Computed values

Compound  Case  Theory  Remark  Result
amorphous Si3N4 with 4.3 NH2 and 4.3 NH per nm²  (1-ethyl-1,4-cyclohexadiene)(ethylbenzene)ruthenium adsorbed on a full inhibitor layer of acetylacetone (enol) (bound by Hacac + NH2* → C5H7O2* + NH3; 3.4 per nm²), less one molecule per cell,, 1.16 nm² cell  transition-state theory on optB88-vdW//r2SCAN+rVV10  not checked against measurements; one patch of a glass that a learned potential made; the slab has a lower form; with estimated vibrations  activation energy of non-dissociative desorption at 250 °C (Arrhenius) 1.01 eV; log10(k_des/s⁻¹) for molecular desorption at 150 °C 7.0; log10(k_des/s⁻¹) for molecular desorption at 250 °C 9.3; log10(k_des/s⁻¹) for molecular desorption at 350 °C 10.9
bare Mo(110)  MoCl5 adsorbed on a full inhibitor layer of ethanol (bound by EtOH → C2H5O* + ½ H2; 5.9 per nm²), 1.54 nm² cell  transition-state theory on rev-vdW-DF2//r2SCAN+rVV10  not checked against measurements; the adsorbed precursor is ionized, so this holds only at about one per cell; with estimated vibrations  activation energy of non-dissociative desorption at 400 °C (Arrhenius) 1.97 eV; log10(k_des/s⁻¹) for molecular desorption at 250 °C -2.2; log10(k_des/s⁻¹) for molecular desorption at 400 °C 2.1; log10(k_des/s⁻¹) for molecular desorption at 550 °C 4.8
amorphous Al2O3 with 7.2 OH per nm²  SiH2Cl2 adsorbed, 1.11 nm² cell  transition-state theory on ωB97M-V//r2SCAN+rVV10  not checked against measurements; includes a surface proton's move; one patch of a glass that a learned potential made; the slab has a lower form  activation energy of non-dissociative desorption at 250 °C (Arrhenius) 1.00 eV; log10(k_des/s⁻¹) for molecular desorption at 150 °C 5.6; log10(k_des/s⁻¹) for molecular desorption at 250 °C 7.8; log10(k_des/s⁻¹) for molecular desorption at 350 °C 9.4; log10(k_des/s⁻¹) for molecular desorption at 450 °C 10.5
amorphous HfO2 surface with an OH density of 6.7 nm⁻²  (cyclopentadienyl)tris(dimethylamido)hafnium adsorbed on a full inhibitor layer of 3-hexyne (bound by hexyne + H* → C6H11*; 2.5 per nm²), less one molecule per cell,, supercell area of 1.19 nm²  transition-state theory on rev-vdW-DF2//r2SCAN+rVV10  not checked against measurements; one patch of a glass that a learned potential made; with estimated vibrations  activation energy of non-dissociative desorption at 250 °C (Arrhenius) 0.86 eV; log10(k_des/s⁻¹) for molecular desorption at 150 °C 8.8; log10(k_des/s⁻¹) for molecular desorption at 250 °C 10.8; log10(k_des/s⁻¹) for molecular desorption at 350 °C 12.1
amorphous SiO2 with a surface F density of 4.1 nm⁻²  Mo(CO)6 adsorbed, supercell area of 1.45 nm²  transition-state theory on HSE06-D3(BJ)//r2SCAN+rVV10  not checked against measurements; one patch of a glass that a learned potential made; the slab has a lower form  activation energy of non-dissociative desorption at 250 °C (Arrhenius) 0.63 eV; log10(k_des/s⁻¹) for molecular desorption at 150 °C 9.6; log10(k_des/s⁻¹) for molecular desorption at 250 °C 11.1; log10(k_des/s⁻¹) for molecular desorption at 350 °C 12.1; log10(k_des/s⁻¹) for molecular desorption at 450 °C 12.7
bare TiN(100)  (1-ethyl-1,4-cyclohexadiene)(ethylbenzene)ruthenium adsorbed, 1.16 nm² cell  transition-state theory on r2SCAN+rVV10  not checked against measurements; a lower, reacted state exists; crowded by its periodic images  activation energy of non-dissociative desorption at 250 °C (Arrhenius) 1.17 eV; log10 A (s⁻¹), molecular desorption, 250 °C 18.2; log10(k_des/s⁻¹) for molecular desorption at 150 °C 4.2; log10(k_des/s⁻¹) for molecular desorption at 250 °C 6.9; log10(k_des/s⁻¹) for molecular desorption at 350 °C 8.7; log10(k_des/s⁻¹) for molecular desorption at 450 °C 10.0
W(110) (clean surface)  tetrakis(dimethylamido)hafnium adsorbed on a full inhibitor layer of trimethoxy(propyl)silane (bound by Si(nPr)(OMe)3 → SiC5H13O2* + CH2O* + ½ H2; 2.0 per nm²), supercell area of 1.48 nm²  transition-state theory on optB88-vdW//r2SCAN+rVV10  not checked against measurements; the inhibitors move aside, over an unknown barrier; with estimated vibrations  activation energy of non-dissociative desorption at 250 °C (Arrhenius) 0.98 eV; log10(k_des/s⁻¹) for molecular desorption at 150 °C 7.4; log10(k_des/s⁻¹) for molecular desorption at 250 °C 9.6; log10(k_des/s⁻¹) for molecular desorption at 350 °C 11.1
amorphous TiO2 surface with an OH density of 4.1 nm⁻²  MoCl5 adsorbed on a full inhibitor layer of aniline (bound by aniline + OH* → C6H6N* + H2O; 2.7 per nm²), supercell area of 1.46 nm²  transition-state theory on HSE06-D3(BJ)//r2SCAN+rVV10  not checked against measurements; its electronic state is in doubt; one patch of a glass that a learned potential made; with estimated vibrations  activation energy of non-dissociative desorption at 400 °C (Arrhenius) 1.61 eV; log10(k_des/s⁻¹) for molecular desorption at 250 °C 3.1; log10(k_des/s⁻¹) for molecular desorption at 400 °C 6.5; log10(k_des/s⁻¹) for molecular desorption at 550 °C 8.7